Calculated properties

When Al1 Ga1 N1 P1 [P3m1, No. 156] (at a pressure of 1.5 GPa) is calculated with DFT (r2SCAN) (remark: without LO-TO splitting), the highest-frequency Γ mode without LO–TO splitting is 686 cm-1.